* MnPt₄CoNi₃ [Imm2], +2% equibiaxial strain in (001): MACE-MPA-0 (machine-learned potential) volume 13.9 Å^3/atom
* Pb₂ZnSSe₂ [Cmc2₁]: HLE16 directionally averaged hole effective mass (harmonic mean) 0.586 m_e
* HMnOCl [Cmc21]: r2SCAN meta-GGA magnetization M 0.00 μB/atom
* CsBiSSe [R3m], +1.6% equibiaxial strain in (0001): PET-OMat-S (machine-learned potential) volume 33.8 Å^3/atom
* AgLi2IrH6 [P-3m1]: SG4 average electron effective mass 0.49 m_e
* C12H10N2Te2 [P1]: r2SCAN+D3(BJ)-ATM+SOC (remark: doubtful: the cell isn't fully relaxed) theoretical direct gap Eg,dir 1.782 eV
* Sr4Cr2C [I41/amd]: MS-PBEl (remark: not the ground state) D(E) averaged from about 0.4 eV below to about 0.4 eV above EF 0.809 states/eV per atom, spin polarisation in the vicinity of the Fermi level 11.08 %, largest atomic spin magnetic moment 4.301 Bohr magnetons
* Ca₂MnI₆ [P3̄1m], external pressure of 0.5 GPa: HSE06 hybrid DFT magnetization M 0.56 μB/atom
* CsAlAsH [P3m1], +0.8% equibiaxial strain in (0001): TM directionally averaged hole effective mass (harmonic mean) 1.131 m_e, total energy per atom referenced to zero strain 0.793 meV/atom, avg. in-plane stress (+ = tension) 0.685 GPa
* C₁₈H₈N₄O₂ [C2/m]: rVV10 directionally averaged hole effective mass (harmonic mean) 1.846 m_e
* HfNbC2 [P4/mmm]: MACE-MPA-0 (machine-learned potential) stiffness matrix element C44 169.3 GPa, Voigt-Reuss-Hill Poisson ratio ν_VRH 0.231, longitudinal sound speed in the polycrystalline material 7.418 km/s, polycrystalline transverse sound velocity 4.386 km/s, elastic Debye temperature θD 632.3 K
* La₂AsTe [P6₃/mmc]: HSE06 hybrid DFT enthalpy of formation -1.87 eV/atom
* CaCN₂ [P6₃/mmc]: DD-PBE0 theoretical bandgap energy 5.87 eV
* C6H3Cl3 [C2/c], -2.4% biaxial strain in the (001) plane, other dimensions held: r2SCAN+D3(BJ) directionally averaged hole effective mass (harmonic mean) 1.747 m_e, total energy per atom referenced to zero strain 1.544 meV/atom, avg. in-plane stress (+ = tension) -0.784 GPa
* Mn2B [I4/mcm]: SCAN D(E) averaged from about 0.2 eV below to about 0.2 eV above EF 0.780 states/eV per atom
* Hf₅N₄ [R3̄m]: v2-sregTM theoretical bandgap energy 0.00 eV
* K2NiF4-type Ca2GeO4 [I4/mmm], -0.75% biaxial strain in the (001) plane: revTPSS directionally averaged hole effective mass (harmonic mean) 1.242 m_e, total energy per atom referenced to zero strain 1.727 meV/atom, avg. in-plane stress (+ = tension) -2.003 GPa
* Ba₂Ag₂ZnO₂S₂ [I4/mmm]: SevenNet-0+D3(BJ) (machine-learned potential) (remark: without LO-TO splitting) highest phonon wavenumber at q = 0 (without LO–TO splitting) 383 cm⁻¹
* Ge₂SnC₂ [C2/m]: SOGGA (remark: doubtful: it includes the strain energy of another functional's geometry) enthalpy of formation 0.59 eV/atom
* Mo₂WCo₃AlGe₂ [Pm]: PET-OMat-S (machine-learned potential) enthalpy of formation -0.03 eV/atom
* wurtzite InSb [P6₃mc], under uniaxial strain of +2.4% in the [0001] direction, other dimensions fixed: HSE06 hybrid DFT (remark: doubtful: the k-mesh, or the interpolation on it, may be too coarse) total energy per atom referenced to zero strain 6.692 meV/atom, uniaxial normal stress (compression negative) 2.489 GPa
* Rh₄AuIn₃ [P4/mmm]: DFT-LDA theoretical bandgap energy 0.00 eV
* PbCdSSe [Cm]: HSE06 hybrid DFT theoretical bandgap energy 0.80 eV
* MnFeGe [Pmmn]: MACE-MPA-0 (machine-learned potential) enthalpy of formation -0.14 eV/atom